Formula  Space group  Theory  Mean bond length between the Pt site and its 12 nearest neighbours [Å]
Co4Pd3Pt2  C2/m  PBEsol  2.656